Calculated properties

Formula & Symmetry & Theory & Maximum spin moment within an atomic sphere [Bohr magnetons] \\
\hline
triclinic ScMn11B & P1, No. 1 & DFT-r2SCAN & 3.57 \\